[RPBE] zincblende manganese(II) selenide (remark: not the ground state): density of states within about 0.2 eV of the Fermi energy = 0.319 states/eV per atom, average Fermi velocity = 1.878 10⁵ m/s, spin polarization near E_F = -35.43 %, largest single-site spin moment (m_max) = 4.399 Bohr magnetons
[r2SCAN] ZrN (P63/mmc): lowest Γ-point phonon frequency excluding acoustic modes (imaginary reported as negative) = 174.8 cm-1
[MACE-MPA-0+D3(BJ) (machine-learned potential)] Sn3GeSe8 (P-3m1): ΔE_f = -0.3 eV/atom
[MACE-MPA-0+D3(BJ) (machine-learned potential)] MgCd3Se4 (Amm2), -1.5% uniaxial strain along [100]: cell volume per atom = 28 A^3/atom
[PBEsol] Ba2SnTiO6 (P4/mmm, tetragonal), on the lattice of Pb2SnTiO6: lowest Γ-point phonon frequency excluding acoustic modes (imaginary reported as negative) = -166.3 cm-1, average electronic part of the relative permittivity = 5.461
[WC] Al4Sb3P (P-43m, cubic), +1% uniaxial strain along [111]: CBM effective mass = 0.20 m_0
[MACE-MPA-0 (machine-learned potential)] InGaAl2O6 (R3, rhombohedral), at 5 GPa: cell volume per atom = 10 A^3/atom
[PBE+U] AgCoCrO4 (Imma, orthorhombic): largest single-site spin moment (m_max) = 2.720 Bohr magnetons
[rev-vdW-DF2] HfMoS3Te (P3m1, trigonal): a = 3.437 Å, lattice constant c = 12.53 Å, crystal density = 6.452 g/cm3, mean NN distance = 2.540 Å, minimum first-shell coordination distance d_min of Hf = 2.532 Å, largest Hf–ligand distance in the first coordination shell = 2.550 Å
[HSE06@PBE] BaNCTeCl (P21/m, monoclinic), -1.2% biaxial strain in the (100) plane: calculated minimum direct energy gap = 3.440 eV
[r2SCAN] TaNb2Si3C6 (P3m1): calculated electronic band gap = 0.0 eV
[LDA] Pb2ZrSnO6 (I4/m, tetragonal), at 16 GPa: calculated electronic band gap = 2.2 eV
[PBEsol] GaScN2 (P3m1, trigonal), on the lattice of GaAlN2: mean NN distance = 1.888 Å, avg. NN distance at the Sc site (4 neighbors) = 1.962 Å
[LDA] AlB5As6 (Amm2, orthorhombic): cell volume per atom = 19 A^3/atom
[HSE06@PBE] ZrSi2O6 (C2), +2% uniaxial strain along [100], other dimensions held: calculated minimum direct energy gap = 7.021 eV
[SevenNet-0 (machine-learned potential)] TiNbCo6 (P4/mmm), +1% uniaxial strain along [001]: E_strain = 0.336 meV per atom, uniaxial tensile stress (negative in compression) = 0.869 GPa